[HSE06] Au4As5P (Cm) (remark: doubtful: it includes the strain energy of another functional's geometry): mixing enthalpy with respect to C2/m Au₂P₃ and C2/m Au₂As₃ = 28.03 meV/atom